Calculated properties

Calculations on Mn on the Ga site (Mn_{Ga}) in IGZO (InGaZnO₄) [P2/m, #10] (Ga and Zn ordered in rows, charge +2, spin 1, about Cs symmetry, nucleus: Zn with 4 O at 1.95 to 2.12 Å, 3.38 Å from the atom with the most spin, mean of 2 alike) with PBEsol on HSE06 geometries (remark: the isotropic part lacks core polarization) yield a ⁶⁷Zn isotropic hyperfine interaction A_iso of 1.70 MHz and a ⁶⁷Zn dipolar hyperfine coupling T (A∥ = a_iso + 2T) of -0.17 MHz.

Calculations on In on Zn's site next to a vacancy of Zn in wurtzite ZnO [P63mc] (charge 0, spin 1/2, about C1 symmetry, nucleus: Zn with 4 O at 1.94 to 2.00 Å, 2.0 Å from the atom with the most spin) with r²SCAN on HSE06 geometries (remark: the isotropic part lacks core polarization) yield a ⁶⁷Zn isotropic hyperfine interaction A_iso of -19.1 MHz and a ⁶⁷Zn dipolar hyperfine coupling T (A∥ = a_iso + 2T) of -2.15 MHz.